DFT results

We ran r²SCAN+SOC on the (100) LaPt2B2C surface (space group I4/mmm, No. 139) (3.8 Å film) (remark: doubtful: it includes the strain energy of another functional's geometry) and found that its surface energy σ is 1.72 J m⁻².
We ran TM on Sc8SnSiGe2S4 (space group C2/m, No. 12) and found that its density of states within about 0.4 eV of the Fermi energy is 0.393 states/eV per atom.